Simulation summary

With PET-OMat-S (machine-learned potential), we obtain for the (1 0 0) surface of orthorhombic NiZrSi (Imm2) (9.8 Å film) a surface energy of 2.2 J/m². Calculations on Bi substituting for Ir in IrGe4 (P3121) (1 in 6) with DFT-PBEsol yield a density of states within about 0.4 eV of the Fermi level of 0.307 states/eV per atom. Calculations on the (1 1 0) surface of monoclinic Ca₂Ge₃O₈ (C2/m) (15.4 Å film) with DFT-r2SCAN yield a surface energy of 1.0 J/m². Calculations on a neutral Ru vacancy (9-fold site) in Y3NbRu4 (P4/mmm) (32-atom cell, from the pure elements) with DFT-HSE06 (remark: doubtful: it includes the strain energy of another functional's geometry) yield a formation energy of 2.4 eV.